Crystal	Symmetry	Theory	Calculated Eg [eV]
MoTeSO8	P3m1	hybrid DFT (HSE06)	2.76